{"formula": "fully passivated Ge(100)-2×1 with one OH on each dimer atom along one side of the row and one H on each along the other", "case": "band of the antisymmetric N-C stretch of CH3 bonded to N (mixed with the skeletal bend at Hf bonded to three N and O; 3 modes per cell) at the reacting site after the step O-H* + Hf(NMe2)4 → O-Hf(NMe2)3* + HNMe2, simulation cell of 1.3 nm²", "xc": "r²SCAN+rVV10", "remark": "not checked against measurements; this method's intensities are noisy on Si and Ge, and weak ones by twofold or more; the product may have lower forms", "IR intensity per cell with the field normal to the surface [km/mol]": 69}
{"formula": "otherwise H-covered Si(110)", "case": "band of the antisymmetric deformation of SiH3 bonded to Si (2 modes per cell) at the reacting site before the step Si2H5* → SiH* + SiH4(g) (at two bonded surface atoms (Si-Si2H5 and Si-H)), 1.3 nm² cell", "xc": "r²SCAN+rVV10", "remark": "not checked against measurements; this method's intensities are noisy on Si and Ge, and weak ones by twofold or more", "IR intensity per cell with the field normal to the surface [km/mol]": 36}
{"formula": "β-Si3N4(0001) surface terminated with 6.0 NH2 and 6.0 NH per nm²", "case": "band of the bend of NH bonded to two Si (one mode per cell) at the reacting site before the step N-MoF5* + N2H4 → N-MoF4(NHNH2)* + HF (earlier: MoF6 binds at N-H and loses F as HF; one surface proton had also moved), simulation cell of 1.5 nm²", "xc": "DFT-PBEsol", "remark": "not checked against measurements", "IR intensity per cell with the field normal to the surface [km/mol]": 6.0}
{"formula": "hydroxylated α-Al2O3(0001), with 15.3 bridging OH per nm²", "case": "band of the O-H stretch of OH bonded to two Al (the higher in wavenumber of 2 such; 3 modes per cell) at the reacting site before the step O-H* + MoCl5 → O-MoCl4* + HCl, 1.4 nm² cell", "xc": "DFT-PBEsol", "remark": "not checked against measurements", "IR intensity per cell with the field normal to the surface [km/mol]": 35}
{"formula": "amorphous SiO2 with a surface OH density of 4.1 nm⁻²", "case": "band of the O-H stretch of hydrogen-bonded OH bonded to Si (the lower in wavenumber of 2 such; one mode per cell) at the reacting site before the step O-H* + O-SiCl3* → (O)2SiCl2* + HCl (earlier: SiCl4 binds at O-H and loses Cl as HCl), simulation cell of 1.5 nm²", "xc": "rev-vdW-DF2", "remark": "not checked against measurements; one small patch, and a learned potential made the glass", "IR intensity per cell with the field normal to the surface [km/mol]": 0.2}
{"formula": "OH-terminated 4H-SiC(0001) (one OH per surface Si atom)", "case": "band of the O-H stretch of hydrogen-bonded OH bonded to Si (3 modes per cell) at the reacting site before the step O-H* + SiMe3(NMe2) → O-SiMe3* + HNMe2, simulation cell of 1.0 nm²", "xc": "DFT-PBEsol", "remark": "not checked against measurements; an idealized termination; rough, from few k-points", "integrated IR absorption intensity per cell, summed over both in-plane polarisations [km/mol]": 1400}
{"formula": "hydroxylated (0001) face of La2O3 in the hexagonal phase with an areal density of 10.0 OH per nm²", "case": "band of the bend of OH bonded to three La (the 3rd highest in wavenumber of 6 such; one mode per cell), simulation cell of 1.2 nm²", "xc": "DFT-PBEsol", "remark": "not checked against measurements; one of several forms of this termination", "IR intensity per cell with the field normal to the surface [km/mol]": 0.5}
{"formula": "fluorinated rutile GeO2(110), with 5.6 terminal F and 5.6 bridging F per nm²", "case": "band of the skeletal bend at Ge bonded to two F and four O (mixed with the symmetric Ge-F stretch of F bonded to two Ge; 3 modes per cell), simulation cell of 1.1 nm²", "xc": "rev-vdW-DF2", "remark": "not checked against measurements", "IR intensity per cell with the field normal to the surface [km/mol]": 61}
{"formula": "bare (110)-oriented Mo", "case": "band of the symmetric Mo-N stretch of NH2 bonded to two Mo (mixed with the skeletal bend at Mo bonded to 10 Mo and N; one mode per cell) at the reacting site after the step NH3 → NH2* + H* (NH3 dissociates at a bond to H), simulation cell of 1.1 nm²", "xc": "r²SCAN+rVV10", "remark": "not checked against measurements; the product may have lower forms", "IR intensity per cell with the field normal to the surface [km/mol]": 0.9}
{"formula": "hydroxylated (-111) face of monoclinic-phase HfO2 with singly coordinated OH at 2.3 nm⁻² and bridging OH at 2.3 nm⁻²", "case": "band of the skeletal bend at C bonded to C and three F (mixed with the skeletal bend at C bonded to C and two O; antisymmetric C-F stretch of CF bonded to C and two F; the 2nd highest in wavenumber of 4 such; one mode per cell) at the reacting site after the step OH* + CF3COOH → O2CCF3* + H2O, simulation cell of 1.3 nm²", "xc": "DFT-PBEsol", "remark": "not checked against measurements; the product may have lower forms", "IR intensity per cell with the field normal to the surface [km/mol]": 0.5}
{"formula": "bare (0001)-oriented Ru", "case": "band of the C-C stretch of CH3 bonded to C (mixed with the skeletal bend at Ru bonded to C and 9 Ru; one mode per cell) at the reacting site before the step Et* + H* → C2H6 (earlier: C2H6 dissociates at a bond to H), simulation cell of 1.0 nm²", "xc": "rev-vdW-DF2", "remark": "not checked against measurements", "IR intensity per cell with the field normal to the surface [km/mol]": 0.7}
{"formula": "AlN(10-10) with NH2 and H coadsorbed one per site on all first-layer Al and N atoms respectively", "case": "band of the N-C stretch of CH3 bonded to N (mixed with the C-C stretch of CH3 bonded to C; the 2nd highest in wavenumber of 3 such; one mode per cell) at the reacting site after the step N-H* + Hf(NEtMe)4 → N-Hf(NEtMe)3* + HNEtMe, simulation cell of 0.9 nm²", "xc": "DFT-PBEsol", "remark": "not checked against measurements; the product may have lower forms; rough, from few k-points", "integrated IR absorption intensity per cell, summed over both in-plane polarisations [km/mol]": 11}